surface-bound Si(CH3)3(OC(CF3)(CHC(CF3)(O))) on Cu(111)
functional: detailed balance with unit sticking on optB88-vdW//rev-vdW-DF2
remark: the same calculation in rev-vdW-DF2 missed its lab check on binding energies
log10 of the desorption rate constant in s⁻¹ (200 °C): 9.1
log10 of the desorption rate constant in s⁻¹ (300 °C): 10.9
log10 of the desorption rate constant in s⁻¹ (400 °C): 12.2

CH3CHCH2 adspecies on the Si termination of Mo3Si(110)
functional: detailed balance with unit sticking on r2SCAN+rVV10//rev-vdW-DF2
remark: the same calculation in rev-vdW-DF2 missed its lab check on binding energies
log10 of the desorption rate constant in s⁻¹ (200 °C): 9.4
log10 of the desorption rate constant in s⁻¹ (300 °C): 10.8
log10 of the desorption rate constant in s⁻¹ (400 °C): 11.7

CH2CHCCH adsorbed on RhAl(110) exposing both Al and Rh atoms
functional: detailed balance with unit sticking on r2SCAN+rVV10//rev-vdW-DF2
remark: the same calculation in rev-vdW-DF2 missed its lab check on binding energies
log10 of the desorption rate constant in s⁻¹ (200 °C): -9.1
log10 of the desorption rate constant in s⁻¹ (300 °C): -4.2
log10 of the desorption rate constant in s⁻¹ (400 °C): -0.8

Si-terminated C49-TiSi2(021) slab (cell edges a < c < b) with adsorbed CH3NCH2
functional: detailed balance with unit sticking on r2SCAN+rVV10//rev-vdW-DF2
remark: the same calculation in rev-vdW-DF2 missed its lab check on binding energies
log10 of the desorption rate constant in s⁻¹ (200 °C): -1.1
log10 of the desorption rate constant in s⁻¹ (300 °C): 2.2
log10 of the desorption rate constant in s⁻¹ (400 °C): 4.5

C2H6 adsorbed on CoSi2(110) exposing both Co and Si atoms
functional: detailed balance with unit sticking on rev-vdW-DF2
remark: this method missed its lab check on binding energies
log10 of the desorption rate constant in s⁻¹ (200 °C): 11.7
log10 of the desorption rate constant in s⁻¹ (300 °C): 12.0
log10 of the desorption rate constant in s⁻¹ (400 °C): 12.2

Si3H8 adsorbed on Ni/Si-terminated NiSi(010) (axes b < a < c)
functional: detailed balance with unit sticking on r2SCAN+rVV10//rev-vdW-DF2
remark: the same calculation in rev-vdW-DF2 missed its lab check on binding energies; an adsorbate has partly split; some starts fell apart, so it may be short-lived
log10 of the desorption rate constant in s⁻¹ (200 °C): -1.2
log10 of the desorption rate constant in s⁻¹ (300 °C): 2.2
log10 of the desorption rate constant in s⁻¹ (400 °C): 4.6

TaI3 adspecies on the Al termination of Al3Ta(110)
functional: detailed balance with unit sticking on optB88-vdW//rev-vdW-DF2
remark: the same calculation in rev-vdW-DF2 missed its lab check on binding energies
log10 of the desorption rate constant in s⁻¹ (200 °C): -29.9
log10 of the desorption rate constant in s⁻¹ (300 °C): -21.5
log10 of the desorption rate constant in s⁻¹ (400 °C): -15.6

AlBr on Mo(110)
functional: detailed balance with unit sticking on RPBE//rev-vdW-DF2
remark: the same calculation in rev-vdW-DF2 missed its lab check on binding energies; some starts fell apart, so it may be short-lived
log10 of the desorption rate constant in s⁻¹ (200 °C): -9.1
log10 of the desorption rate constant in s⁻¹ (300 °C): -4.8
log10 of the desorption rate constant in s⁻¹ (400 °C): -1.8

CH2NH on Ir(111)
functional: detailed balance with unit sticking on rev-vdW-DF2
remark: this method missed its lab check on binding energies
log10 of the desorption rate constant in s⁻¹ (200 °C): -1.3
log10 of the desorption rate constant in s⁻¹ (300 °C): 2.0
log10 of the desorption rate constant in s⁻¹ (400 °C): 4.4

CH3CH2CHCH2 adsorbed on Rh(211)
functional: detailed balance with unit sticking on RPBE//rev-vdW-DF2
remark: the same calculation in rev-vdW-DF2 missed its lab check on binding energies
log10 of the desorption rate constant in s⁻¹ (200 °C): 10.4
log10 of the desorption rate constant in s⁻¹ (300 °C): 11.7
log10 of the desorption rate constant in s⁻¹ (400 °C): 12.5

Al(CH2CHCH2)Cl2 adsorbed on Al/Co-terminated CoAl(110)
functional: detailed balance with unit sticking on rev-vdW-DF2
remark: this method missed its lab check on binding energies; some starts fell apart, so it may be short-lived
log10 of the desorption rate constant in s⁻¹ (200 °C): -12.3
log10 of the desorption rate constant in s⁻¹ (300 °C): -6.9
log10 of the desorption rate constant in s⁻¹ (400 °C): -3.1

adsorbed PH3 on the Ru/Si-terminated (110) surface of CsCl-type RuSi
functional: detailed balance with unit sticking on rev-vdW-DF2
remark: this method missed its lab check on binding energies; some starts fell apart, so it may be short-lived
log10 of the desorption rate constant in s⁻¹ (200 °C): 1.1
log10 of the desorption rate constant in s⁻¹ (300 °C): 3.6
log10 of the desorption rate constant in s⁻¹ (400 °C): 5.3

HF on Co(0001)
functional: detailed balance with unit sticking on rev-vdW-DF2
remark: this method missed its lab check on binding energies
log10 of the desorption rate constant in s⁻¹ (200 °C): 11.9
log10 of the desorption rate constant in s⁻¹ (300 °C): 12.1
log10 of the desorption rate constant in s⁻¹ (400 °C): 12.2

O2 adsorbed on Si-terminated NbSi2(10-12)
functional: detailed balance with unit sticking on r2SCAN+rVV10//rev-vdW-DF2
remark: the same calculation in rev-vdW-DF2 missed its lab check on binding energies; some starts fell apart, so it may be short-lived
log10 of the desorption rate constant in s⁻¹ (200 °C): -11.2
log10 of the desorption rate constant in s⁻¹ (300 °C): -6.4
log10 of the desorption rate constant in s⁻¹ (400 °C): -3.1

CH3CH(CH3)NCCH2 adsorbed on NiAl(110) exposing both Al and Ni atoms
functional: detailed balance with unit sticking on r2SCAN+rVV10//rev-vdW-DF2
remark: the same calculation in rev-vdW-DF2 missed its lab check on binding energies
log10 of the desorption rate constant in s⁻¹ (200 °C): -2.8
log10 of the desorption rate constant in s⁻¹ (300 °C): 1.0
log10 of the desorption rate constant in s⁻¹ (400 °C): 3.7

N2* on the N-terminated ε-TaN(10-11) surface
functional: detailed balance with unit sticking on rev-vdW-DF2
remark: this method missed its lab check on binding energies
log10 of the desorption rate constant in s⁻¹ (200 °C): -2.1
log10 of the desorption rate constant in s⁻¹ (300 °C): 1.2
log10 of the desorption rate constant in s⁻¹ (400 °C): 3.4

SiBr4 adsorbed on Si-terminated TaSi2(10-12)
functional: detailed balance with unit sticking on r2SCAN+rVV10//rev-vdW-DF2
remark: the same calculation in rev-vdW-DF2 missed its lab check on binding energies
log10 of the desorption rate constant in s⁻¹ (200 °C): 11.6
log10 of the desorption rate constant in s⁻¹ (300 °C): 12.4
log10 of the desorption rate constant in s⁻¹ (400 °C): 12.9

SiI4 adspecies on the Si termination of Mo5Si3(110)
functional: detailed balance with unit sticking on optB88-vdW//rev-vdW-DF2
remark: the same calculation in rev-vdW-DF2 missed its lab check on binding energies
log10 of the desorption rate constant in s⁻¹ (200 °C): -10.4
log10 of the desorption rate constant in s⁻¹ (300 °C): -5.6
log10 of the desorption rate constant in s⁻¹ (400 °C): -2.3

H2O adsorbed on Si-terminated IrSi(011) (axes b < a < c)
functional: detailed balance with unit sticking on optB88-vdW//rev-vdW-DF2
remark: the same calculation in rev-vdW-DF2 missed its lab check on binding energies
log10 of the desorption rate constant in s⁻¹ (200 °C): 9.0
log10 of the desorption rate constant in s⁻¹ (300 °C): 10.1
log10 of the desorption rate constant in s⁻¹ (400 °C): 10.8

CH3C(O)CHCCH2 adsorbed on Sc/Si-terminated ScSi(010) (axes c < a < b)
functional: detailed balance with unit sticking on r2SCAN+rVV10//rev-vdW-DF2
remark: the same calculation in rev-vdW-DF2 missed its lab check on binding energies; the program warned about an electronic state
log10 of the desorption rate constant in s⁻¹ (200 °C): -22.3
log10 of the desorption rate constant in s⁻¹ (300 °C): -15.1
log10 of the desorption rate constant in s⁻¹ (400 °C): -10.0

C2H2 on Ru(0001)
functional: detailed balance with unit sticking on optB88-vdW//rev-vdW-DF2
remark: the same calculation in rev-vdW-DF2 missed its lab check on binding energies
log10 of the desorption rate constant in s⁻¹ (200 °C): -14.8
log10 of the desorption rate constant in s⁻¹ (300 °C): -9.3
log10 of the desorption rate constant in s⁻¹ (400 °C): -5.5

Mo2N(001) slab (β phase, Mo/N termination) with MoBr4 adsorbed
functional: detailed balance with unit sticking on RPBE//rev-vdW-DF2
remark: the same calculation in rev-vdW-DF2 missed its lab check on binding energies
log10 of the desorption rate constant in s⁻¹ (200 °C): -22.3
log10 of the desorption rate constant in s⁻¹ (300 °C): -15.2
log10 of the desorption rate constant in s⁻¹ (400 °C): -10.2

ZnCl2 on Ni(111)
functional: detailed balance with unit sticking on optB88-vdW//rev-vdW-DF2
remark: the same calculation in rev-vdW-DF2 missed its lab check on binding energies; some starts fell apart, so it may be short-lived
log10 of the desorption rate constant in s⁻¹ (200 °C): -2.7
log10 of the desorption rate constant in s⁻¹ (300 °C): 0.4
log10 of the desorption rate constant in s⁻¹ (400 °C): 2.6

Al(CH2CHCH2)I2 adsorbed on IrAl(110) exposing both Al and Ir atoms
functional: detailed balance with unit sticking on r2SCAN+rVV10//rev-vdW-DF2
remark: the same calculation in rev-vdW-DF2 missed its lab check on binding energies
log10 of the desorption rate constant in s⁻¹ (200 °C): -24.3
log10 of the desorption rate constant in s⁻¹ (300 °C): -16.7
log10 of the desorption rate constant in s⁻¹ (400 °C): -11.4